Simulation summary

Within a fit to the RPA's screening (on r2SCAN's bands), LiBH4 in Cc is found to have a range-separation parameter μ of 1.23 Å⁻¹.
cubic perovskite RbSnBr3 in Pm-3m was studied in HSEsol, where its computed band gap equals 0.6 eV.
lithium lead gallium fluoride (LiPbGaF6) in P-31c was studied in PBE0, where its computed min. direct gap equals 7.44 eV, its computed band gap in the presence of spin-orbit coupling equals 6.68 eV, its ρ equals 5.33 g/cc and its energy relative to the most stable decomposition products equals -13 meV per atom.
Within LAK, calcium beryllium phosphide (CaBe2P2) in P-3m1 is found to have a total magnetic moment per atom of 0.0 μB per atom.
the Sr-Au-In compound SrAuIn in Pnma was studied in GGA-PBE, where its ρ equals 8.17 g/cc, its energy relative to the most stable decomposition products equals -36 meV per atom, its cohesive energy per atom equals 2.99 eV/atom and its DOS at the Fermi level equals 0.48 per eV per atom.
rubidium mercury manganese chloride (Rb2HgMnCl6) in Fm-3m was studied in r2SCAN+U, where its mean atomic volume equals 28 Å³/atom.
Ti6Mn7H2 in C2 was studied in r²SCAN, where its computed band gap equals 0.0 eV.
Within r²SCAN, BaCuSi2P3 in P21/m is found to have a total magnetic moment per atom of 0.0 μB per atom.
Within r2SCAN+D4, ThPt2 in I4/mmm is found to have a ρ of 16.50 g/cc, an energy relative to the most stable decomposition products of -61 meV per atom and a DOS at the Fermi level of 0.29 per eV per atom.
Within r²SCAN, ThSbN in P4/nmm is found to have a ρ of 8.61 g/cc, an energy relative to the most stable decomposition products of -8 meV per atom, a cohesive energy per atom of 5.90 eV/atom and a DOS at the Fermi level of 0.18 per eV per atom.
Within r²SCAN, Mn3Fe3SiP2 in P-62m is found to have a highest magnetic moment on any atom of 3.18 μ_B, a saturation magnetization of 1.51 T, a modulus of the electron spin polarization P(EF) of 31 % and a lowest energy among non-FM spin configurations, referenced to FM of 59 meV per magnetic atom.
NaBrO4 in I41/a was studied in r²SCAN, where its total magnetic moment per atom equals 0.0 μB per atom.